When Rb2IrF6 in Fm-3m is calculated with DFT (PBEsol), the maximum spin magnetic moment on a single atom is 0.489 Bohr magnetons.

When SrLaFeSnO6 in Pc is calculated with WC (remark: not the ground state), the maximum spin magnetic moment on a single atom is 4.015 Bohr magnetons.

We ran r²SCAN+rVV10 on the (110) surface of Ca4FeO5 in I4/m (10.4 Å film) (remark: doubtful: the result may have an error that comes from the set-up or the analysis) and found that its maximum spin magnetic moment on a single atom is 3.471 Bohr magnetons.

When the (11-20) facet of PbRuTeO6 in P312 (10.5 Å slab) is calculated with HLE16, the maximum spin magnetic moment on a single atom is 1.695 Bohr magnetons.

When the (1 0 1) facet of MgCo5Ga4 in P4/mmm (11.2 Å slab) is calculated with DFT (r2SCAN) (remark: doubtful), the maximum spin magnetic moment on a single atom is 1.927 Bohr magnetons, the density of states within about 0.2 eV of the Fermi energy is 0.396 states/eV per atom and the spin polarisation near the Fermi level is 11.78 %.

When Rb2AgCrCl6 in Fm-3m is calculated with DFT (PBEsol), the maximum spin magnetic moment on a single atom is 2.764 Bohr magnetons.

When plutonium(III) oxybromide in P4/nmm is calculated with PBEsol+U, the maximum spin magnetic moment on a single atom is 4.303 Bohr magnetons.

We ran DFT (r2SCAN) on Cd4Al15GeAs16S4 in R3m (remark: doubtful: the moment doesn't fit the electron count, so bands are partly filled on this k-mesh) and found that its maximum spin magnetic moment on a single atom is 0.108 Bohr magnetons.